First-principles data

When Al23Ge6RuO48 [Pm] is calculated with r2SCAN, the bulk modulus is 188 GPa.

When the (210) surface of LuCuO3 [Pnma] is calculated with r²SCAN+U+rVV10 (remark: may be polar), the surface energy is 1.62 J/m2.

We ran HSE06 on Pb2HfO6 [Pbcn] and found that its calculated least direct gap is 2.04 eV.

We ran r2SCAN on a Ti4N3(021) slab [Cmmm] and found that its work function is 3.00 eV.

When the (110) surface of Mo3B2 [P4/mbm] is calculated with r2SCAN, the surface energy is 3.20 J/m2.

When Ca2Ta5C6 [R-3m] is calculated with r2SCAN, the net magnetic moment is 0.00 μB/atom.

We ran r2SCAN on Ca5Pt2Ge2 [Cmce] and found that its formation energy is -0.78 eV/atom.

We ran r2SCAN on LiScO2 [R-3m] and found that its formation energy is -3.20 eV/atom.